First-principles data

wurtzite AlN [P6₃mc, No. 186], (Nᵢ + Y_Al) complex, charge -1, atom: Al with 5 N at 1.86 to 1.94 Å, 1.9 Å from the defect by PBEsol ΔSCF on r2SCAN geometries (remark: such values missed their lab check, which had only other elements) -> Al 2p core-electron binding energy shift (ΔCEBE) relative to the pristine lattice -0.89 eV
Al₂O₃ film on the Al₀.₂₅Ga₀.₇₅N(0001) substrate, Al atom (bonded to 5 O at 1.80 to 2.08 Å; 1.9 Å from the defect's centre; 2.9 Å into the amorphous Al2O3 from the interface at the Ga face (0001) of Al0.25Ga0.75N) at an O vacancy (charge 0; 3.0 Å into the amorphous Al2O3 from the interface at the Ga face (0001) of Al0.25Ga0.75N) in a stack by HSE06 ΔSCF (remark: atoms' shifts narrowly missed their lab check; one small model of the interface; the glass has partly ordered; the frozen core made Al's shifts 12% off in test molecules) -> Al 2p binding energy shift with respect to the same atom without the defect -0.70 eV
alpha-Al₂O₃ [R-3c, No. 167], (Si_Al + La_Al) complex, charge -1, atom: Al with 6 O at 2.00 to 2.04 Å and 1 Si at 2.30 Å, 2.3 Å from the defect by HSE06 ΔSCF on r2SCAN geometries (remark: such values missed their lab check, which had only other elements) -> Al 2p core-electron binding energy shift (ΔCEBE) relative to the pristine lattice -0.88 eV
Al₂O₃ layer on the 4H-SiC(0001) surface, Al atom (bonded to 3 O at 1.83 to 1.84 Å and 1 Al at 2.74 Å; 1.6 Å from the defect's centre; 4.3 Å into the amorphous Al2O3 from the interface at the Si face (0001) of 4H-SiC) at an O vacancy (charge 0; 2.9 Å into the amorphous Al2O3 from the interface at the Si face (0001) of 4H-SiC) in a stack by PBEsol ΔSCF on HSE06 geometries (remark: atoms' shifts narrowly missed their lab check; one small model of the interface; the frozen core made Al's shifts 12% off in test molecules) -> core-level shift (CLS) of Al 2p from its mean binding energy inside the pristine (defect-free) amorphous Al₂O₃ -0.98 eV, initial-state contribution to the Al 2p core-level shift relative to the mean line position inside defect-free amorphous Al₂O₃ -0.34 eV, core-hole relaxation contribution to the Al 2p chemical shift vs. the defect-free a-Al₂O₃ interior average -0.64 eV
a-HfO₂ on a-Al₂O₃, Al atom (bonded to 5 O at 1.81 to 2.00 Å; 2.7 Å from the defect's centre; 0.2 Å into the amorphous Al2O3 from the interface) at an O vacancy (charge +2; 0.5 Å into the amorphous HfO2 from the interface) in a stack by HSE06 ΔSCF (remark: atoms' shifts narrowly missed their lab check; one small model of the interface; includes a wider rearrangement of the stack; atoms move off their sites; the frozen core made Al's shifts 12% off in test molecules) -> Al 2p binding energy shift with respect to the same atom without the defect 0.20 eV